[r2SCAN+rVV10 with HSE06 band edges] cubic HfO2(111)/apatite Ca5P3O12F(0001) heterostructure: valence band discontinuity ΔEv (positive if higher in HfO2) = 0.76 eV, conduction band discontinuity ΔEc (positive if higher in HfO2) = -1.35 eV
[r2SCAN+rVV10] Immm RbO(011) on P-1 In4Sn3O12(001): work of separation = 1.00 J/m^2, shortest distance across the interface = 2.12 Å, interface dipole = -3.24 eV
[r2SCAN+rVV10] Au(001)/WO3(001) interface: interface distance d_int = 1.90 Å
[r2SCAN+rVV10 with HSE06 band edges] F-43m NbFeSb(110) on I4/mmm Dy2O2Te(103) (remark: 4f levels left out): valence band discontinuity ΔEv (positive if higher in NbFeSb) = 0.60 eV, conduction band discontinuity ΔEc (positive if higher in NbFeSb) = 0.19 eV
[r2SCAN+rVV10] tetragonal InGaAs2(112) [zincblende (110)] on a cubic Ca3SnO(110) substrate: work of separation = 1.05 J/m^2, shortest distance across the interface = 2.66 Å, interface dipole = 2.37 eV
[r2SCAN+rVV10 with HSE06 band edges] cubic RbAu(110)/rhombohedral MoS2(0001) heterostructure: valence band discontinuity ΔEv (positive if higher in RbAu) = 1.47 eV, conduction band discontinuity ΔEc (positive if higher in RbAu) = 0.24 eV
[r2SCAN+rVV10 with HSE06 band edges] tetragonal InGaAs2(001) [zincblende (100)]/cubic InP(100) heterostructure, coincidence cell 2 (remark: not checked against measurements): valence band discontinuity ΔEv (positive if higher in InGaAs2) = 0.50 eV, conduction band discontinuity ΔEc (positive if higher in InGaAs2) = -0.32 eV
[r2SCAN+rVV10 with HSE06 band edges] cubic Mo3Ga(100) on an orthorhombic Ca3VN3(100) substrate (remark: this method failed a lab check: a barrier's change between two metals on one substrate): barrier height ΦBn = 1.05 eV, barrier height ΦBp = 0.86 eV
[r2SCAN+rVV10 with HSE06 band edges] cubic ScPt3(110) on an orthorhombic Pb3O4(100) substrate (remark: this method failed a lab check: a barrier's change between two metals on one substrate): barrier height ΦBn = 0.20 eV, barrier height ΦBp = 1.54 eV
[r²SCAN] a-HoO0.91N0.39/Si interface (remark: a learned potential made the glass; this method failed its lab check): volumetric mass density of the gate dielectric = 8.458 g/cm³, optical permittivity of the dielectric = 4.585
[r2SCAN with HSE06 band edges] interface between HfGe2 and CdSe(0001) (remark: this method failed a lab check: a barrier's change between two contacts on one III–V crystal; this method failed a lab check: a barrier's change between two nitrides or other such compounds on Si or Ge): barrier height ΦBn = -0.60 eV, barrier height ΦBp = 2.01 eV
[r²SCAN] interface between LuSi and c-BN(001): interfacial energy = 3.10 J/m^2